formula; system; theory; remark; ε⊥(0) relative to c at fixed strain; static k value along c at fixed strain
wurtzite Al0.75Sc0.25N with Ti on 8.33% of the cation sites and C on 8.33% of the anion sites; stress-free, one quasi-random Al32Sc12Ti4C4N44 cell; HSE06; -; 9.90; 14.44
wurtzite ZnO with 58.3% Mg on the cation sublattice; fully relaxed, single Mg28Zn20O48 SQS; r²SCAN; not checked against measurements; 6.49; 7.60
wurtzite GaN with 16.7% Sc on the cation sublattice; fully relaxed, single Ga40Sc8N48 SQS; r²SCAN+rVV10; not checked against measurements; 10.12; 11.70
wurtzite Al0.75Sc0.25N with 4.17% La on the cation sublattice; fully relaxed, single Al34Sc12La2N48 SQS; LDA; -; 10.36; 13.61
wurtzite GaN with 4.17% B on the cation sublattice; (0001) epitaxial film, +1% biaxial strain, alloy modeled by one Ga46B2N48 SQS; GGA-PBEsol; not checked against measurements; 10.55; 11.37
wurtzite AlN co-doped with Mg (8.33% of cation sites) and Hf (8.33% of cation sites); (0001) epitaxial film, -1% biaxial strain, alloy modeled by one Al40Mg4Hf4N48 SQS; LDA; not checked against measurements; 8.54; 10.94
wurtzite Al0.75Sc0.25N co-doped with Mg (4.17% of cation sites) and Si (4.17% of cation sites); fully relaxed, single Al32Sc12Si2Mg2N48 SQS; r²SCAN+rVV10; -; 9.12; 12.17
wurtzite AlN co-doped with Ca (16.7% of cation sites) and Hf (16.7% of cation sites); fully relaxed, single Al32Ca8Hf8N48 SQS; r²SCAN; -; 9.68; 12.86
wurtzite AlN with B on 16.7% of the cation sites; (0001) film at -1% biaxial strain, one quasi-random Al40B8N48 cell; GGA-PBEsol; not checked against measurements; 8.71; 10.46
wurtzite AlN with 50% Lu on the cation sublattice; fully relaxed, single Al24Lu24N48 SQS; HSE06; -; 10.08; 14.17
wurtzite Al0.75Sc0.25N with 12.5% Y on the cation sublattice; fully relaxed, single Al30Sc12Y6N48 SQS; GGA-PBEsol; -; 10.56; 15.28
wurtzite AlN with Zn on 2.08% of the cation sites and O on 2.08% of the anion sites; stress-free, one quasi-random Al47ZnN47O cell; r²SCAN; -; 7.81; 9.19
wurtzite AlN with 8.33% In on the cation sublattice; (0001) epitaxial film, +2% biaxial strain, alloy modeled by one Al44In4N48 SQS; GGA-PBEsol; not checked against measurements; 9.00; 10.61
wurtzite AlN with 33.3% La on the cation sublattice; fully relaxed, single Al32La16N48 SQS; GGA-PBEsol; -; 16.92; 18.71
wurtzite ZnO with 41.7% Be on the cation sublattice; fully relaxed, single Zn28Be20O48 SQS; HSE06; not checked against measurements; 9.43; 9.56
wurtzite AlN with Sc on 8.33% of the cation sites; (0001) film at -1% biaxial strain, one quasi-random Al44Sc4N48 cell; GGA-PBEsol; not checked against measurements; 8.56; 10.35
wurtzite ZnO with 25% Be on the cation sublattice; (0001) epitaxial film, +2% biaxial strain, alloy modeled by one Zn36Be12O48 SQS; GGA-PBEsol; not checked against measurements; 9.95; 10.79
wurtzite Al0.75Sc0.25N co-doped with Zn (2.08% of cation sites) and Zr (2.08% of cation sites); fully relaxed, single Al34Sc12ZrZnN48 SQS; GGA-PBEsol; -; 9.87; 13.21
wurtzite GaN with 33.3% Lu on the cation sublattice; (0001) epitaxial film, -1% biaxial strain, alloy modeled by one Ga32Lu16N48 SQS; r²SCAN+rVV10; not checked against measurements; 10.26; 12.35
wurtzite GaN with Ca on 16.7% of the cation sites and Ti on 16.7% of the cation sites; stress-free, one quasi-random Ga32Ca8Ti8N48 cell; r²SCAN; not checked against measurements; 11.76; 14.10
wurtzite AlN with Lu on 33.3% of the cation sites; (0001) film at +1% biaxial strain, one quasi-random Al32Lu16N48 cell; LDA; not checked against measurements; 9.76; 13.35
wurtzite GaN with 25% Gd on the cation sublattice; fully relaxed, single Ga36Gd12N48 SQS; r²SCAN; not checked against measurements; 11.51; 13.87
wurtzite GaN with 16.7% B on the cation sublattice; (0001) epitaxial film, +1% biaxial strain, alloy modeled by one Ga40B8N48 SQS; LDA; "not checked against measurements; linear only in small fields"; 10.40; 11.43
wurtzite ZnO with Na on 16.7% of the cation sites and Al on 16.7% of the cation sites; stress-free, one quasi-random Zn32Na8Al8O48 cell; r²SCAN; not checked against measurements; 8.45; 9.19